Calculated properties

bare W(110) versus amorphous Si3N4 with 4.3 F and 4.3 NH per nm², initial uptake of tetrakis(dimethylamido)hafnium after the inhibitor aniline (100 Pa; a full layer wherever it stays), precursor at 10 Pa / transition-state theory on rev-vdW-DF2//r²SCAN+rVV10 (no better than guessing on published processes) (remark: this method missed its lab check on sticking probabilities; first steps on ideal surfaces, not a film's selectivity; one patch of a glass that a learned potential made; the limits are for a further step that takes 1 s or no time; the slab has a lower form; this approach missed its lab check on selectivity; uptake on W(110) is rough) / lower limit of log10 of the uptake rate on W(110) over that on fluorinated Si3N4 (150 °C): -4.8 / lower limit of log10 of the uptake rate on W(110) over that on fluorinated Si3N4 (250 °C): -4.1 / lower limit of log10 of the uptake rate on W(110) over that on fluorinated Si3N4 (350 °C): -3.7 / upper limit of log10 of the uptake rate on W(110) over that on fluorinated Si3N4 (150 °C): -3.2 / upper limit of log10 of the uptake rate on W(110) over that on fluorinated Si3N4 (250 °C): -2.7 / upper limit of log10 of the uptake rate on W(110) over that on fluorinated Si3N4 (350 °C): -2.4